α-cristobalite SiO₂(101) with 4.9 Q³ silanols/nm², C atom (in a molecule with no bond to the surface; bonded to 2 H and 2 C; one of 4 alike) of intact adsorbed HexSH, 0.61 nm⁻² coverage by r2SCAN ΔSCF on r2SCAN+rVV10 geometries (remark: its lab check passed, but had no case like this) -> BE(C 1s) relative to E_vac of the surface prior to adsorption (single-line experimental calibration) 289.87 eV
bare m-HfO₂(1̄11) surface, C atom (bonded to 3 H and C) of intact adsorbed EtSH, 0.76 nm⁻² coverage by HSE06 ΔSCF on r2SCAN+rVV10 geometries (remark: its lab check passed, but had no case like this; at best metastable, as a reacted form is lower) -> BE(C 1s) relative to E_vac of the surface prior to adsorption (single-line experimental calibration) 290.24 eV
clean Co(0001), C atom (bonded to 3 H and Si; one of 2 alike) of intact adsorbed SiMe2(NMe2)2, 1.19 nm⁻² coverage by r2SCAN ΔSCF on r2SCAN+rVV10 geometries (remark: its lab check passed, but had no case like this; the hole is probably overscreened in this small cell) -> C 1s binding energy (referenced to the Fermi level, calibrated to one measured line) 284.66 eV
clean W(110), C atom (in C5O5W; bonded to O and W; one of 3 alike) of the adsorbed product of the step W(CO)6 → W(CO)5* + CO*, 0.88 nm⁻² coverage by PBEsol ΔSCF on r2SCAN+rVV10 geometries (remark: its lab check passed, but had no case like this; the product may have lower forms) -> C 1s binding energy (referenced to the Fermi level, calibrated to one measured line) 285.98 eV
clean Ir(111), C atom (in C6H18N3Si; bonded to 3 H and N; C-N 1.48 Å; one of 5 alike) of reacted SiH(NMe2)3 (split into C6H18N3Si (on Ir) and H (on Ir)), 0.98 nm⁻² coverage by r2SCAN ΔSCF on r2SCAN+rVV10 geometries (remark: its lab check passed, but had no case like this; other products may be lower) -> C 1s binding energy (referenced to the Fermi level, calibrated to one measured line) 285.45 eV
Si(111), with one CH3 on each top Si atom, surface C atom (bonded to 3 H, and to C of the adsorbate; 2.1 Å above the adsorbate-free surface's top heavy atom) beside reacted CO2 (turned into C2H3O2 (with CH3 from the slab, on Si)), coverage 0.87 per nm² by r2SCAN ΔSCF on r2SCAN+rVV10 geometries (remark: other products may be lower) -> BE(C 1s) relative to E_vac of the surface prior to adsorption (single-line experimental calibration) 289.77 eV
clean Ru(0001), C atom (bonded to 3 H, and to 3 Ru of the surface) of intact adsorbed CH3, 0.99 nm⁻² coverage by r2SCAN ΔSCF on r2SCAN+rVV10 geometries -> C 1s binding energy (referenced to the Fermi level, calibrated to one measured line) 284.09 eV
gaseous methoxo(methyl)bis(methylcyclopentadienyl)zirconium (Zr(MeCp)2Me(OMe)), C atom (bonded to 3 H and C; one of 2 alike), isolated-molecule calculation by r2SCAN ΔSCF on r2SCAN+rVV10 geometries (remark: its lab check passed, but lacked some of these elements) -> C 1s binding energy (referenced to the vacuum level, calibrated to one measured line) 290.45 eV, EB(C 1s) − EB(C 1s of C bonded to 4 H in gas-phase CH₄) -0.39 eV, initial-state contribution to the C 1s core-level shift relative to C bonded to 4 H in gas-phase CH₄ 0.47 eV, C 1s BE shift due to final-state effects, referenced to C with 4 bonded H neighbors in CH₄ vapor -0.86 eV
pristine (0001) facet of α-phase Al₂O₃, C atom (bonded to H, 2 C and Pt; one of 3 alike) of intact adsorbed Pt(MeCp)Me3, 0.73 nm⁻² coverage by r2SCAN ΔSCF on r2SCAN+rVV10 geometries (remark: its lab check passed, but had no case like this) -> BE(C 1s) relative to E_vac of the surface prior to adsorption (single-line experimental calibration) 290.15 eV
Mo(110) slab with a p(2×1) array of O adatoms in threefold-coordinated hollows (½ monolayer), C atom (bonded to 3 H and Al, and to Mo of the surface) of intact adsorbed AlMe3, 0.89 nm⁻² coverage by RPBE ΔSCF on r2SCAN+rVV10 geometries (remark: its lab check passed, but had no case like this; at best metastable, as a reacted form is lower) -> C 1s binding energy (referenced to the Fermi level, calibrated to one measured line) 283.41 eV
pristine NiAl (110) facet, C atom (bonded to 3 H and C; 3.7 Å above the adsorbate-free surface's top heavy atom) of intact adsorbed iPrOH, 1.08 nm⁻² coverage by r2SCAN ΔSCF on r2SCAN+rVV10 geometries (remark: its lab check passed, but had no case like this; the hole is probably overscreened in this small cell) -> C 1s binding energy (referenced to the Fermi level, calibrated to one measured line) 285.47 eV
bare a-InGaZnO₄, C atom (bonded to 3 H and Si; one of 3 alike) of intact adsorbed SiHMe3, 0.86 nm⁻² coverage by PBEsol ΔSCF on r2SCAN+rVV10 geometries (remark: its lab check passed, but had no case like this; one small patch, and a learned potential made the glass; at best metastable, as a reacted form is lower) -> BE(C 1s) relative to E_vac of the surface prior to adsorption (single-line experimental calibration) 290.03 eV
bare RuAl(110), C atom (bonded to O and 2 C, and to Ru of the surface) of intact adsorbed acetone, coverage 1.00 per nm² by PBEsol ΔSCF on r2SCAN+rVV10 geometries (remark: its lab check passed, but had no case like this) -> C 1s binding energy (referenced to the Fermi level, calibrated to one measured line) 285.53 eV
bare β-Si3N4(0001), C atom (in CH3; bonded to 3 H, and to Si of the surface; one of 3 alike) of reacted InMe3 (split into In (on N) and 3 × CH3 (on Si)), coverage 0.67 per nm² by HSE06 ΔSCF on r2SCAN+rVV10 geometries (remark: its lab check passed, but had no case like this; the surface is metastable, as it has a lower form; other products may be lower) -> BE(C 1s) relative to E_vac of the surface prior to adsorption (single-line experimental calibration) 289.52 eV
clean Si₀.₅Ge₀.₅(100)-p(2×2) with buckled dimers, C atom (in C3H9Si; bonded to 3 H and Si; one of 3 alike) of reacted SiMe3Cl (split into C3H9Si (on Ge) and Cl (on Si)), 0.82 nm⁻² coverage by r2SCAN ΔSCF on r2SCAN+rVV10 geometries (remark: its lab check passed, but had no case like this; one random arrangement of the alloy; other products may be lower) -> BE(C 1s) relative to E_vac of the surface prior to adsorption (single-line experimental calibration) 288.96 eV
bare NiSi(010), in the setting Pnma, whose b is the shortest axis, C atom (bonded to H, C and S, and to Si of the surface) of intact adsorbed thiophene, coverage 0.89 per nm² by PBEsol ΔSCF on r2SCAN+rVV10 geometries (remark: its lab check passed, but had no case like this; the thin slab distorts; the surface is metastable, as it has a lower form) -> C 1s binding energy (referenced to the Fermi level, calibrated to one measured line) 284.97 eV